formula	functional	calculated minimum direct band gap [eV]
rutile-type osmium dioxide	r2SCANh	0.27